Simulation summary

crystal; case; functional; remark; width of a shear stacking boundary according to the Frenkel-Kontorova model [nm]
R-type 2L-MoS2 in a sliding-induced stacking transition from AbA BcB to AbA CaC; in-plane lattice strained -1% along both axes, site letters run upward, cations lowercase and anions uppercase; optB86b-vdW; "the same calculation in r2SCAN+rVV10 missed its lab check; sensitive to the choice of valence shells"; 4.10
R-type 2L-WS2 in a sliding-induced stacking transition from AbA BcB to AbA CaC; layers pressed together at 8 GPa, registry given from bottom to top, anions as capital letters; optB86b-vdW; "the same calculation in r2SCAN+rVV10 missed its lab check; sensitive to the choice of valence shells"; 2.16
bilayer α-In2Se3 (tetrahedral sides facing away from each other) sliding from AbBcA BaCcB to AbBcA CbAaC stacking; in-plane lattice strained +4% along both axes, site letters run upward, cations lowercase and anions uppercase; rev-vdW-DF2; "the same calculation in r2SCAN+rVV10 missed its lab check; rough, as the gap is nearly or fully closed; sensitive to the choice of valence shells"; 2.66
antiparallel-stacked ZrSe2 bilayer (interlayer sliding, AbC AcB → AbC BaC); layers pressed together at 8 GPa, registry given from bottom to top, anions as capital letters; DFT-LDA; the same calculation in r2SCAN+rVV10 missed its lab check; 2.09
antiparallel-stacked PtSe2 bilayer (interlayer sliding, AbC AcB → AbC BaC); layers pressed together at 2 GPa, registry given from bottom to top, anions as capital letters; optB86b-vdW; "the same calculation in r2SCAN+rVV10 missed its lab check; sensitive to the choice of valence shells"; 2.10
parallel-aligned BN homobilayer undergoing in-plane interlayer translation from Ab Bc to Ab Ca registry; layers pressed together at 4 GPa, registry given from bottom to top, anions as capital letters; optB86b-vdW; "the same calculation in r2SCAN+rVV10 missed its lab check; sensitive to the choice of valence shells"; 4.67
a parallel bilayer of WSe2 sliding from AbA BcB to AbA CaC stacking; at -4% biaxial strain, sites lettered from the bottom, anions in capitals; r2SCAN+rVV10; this method missed its lab check; 5.30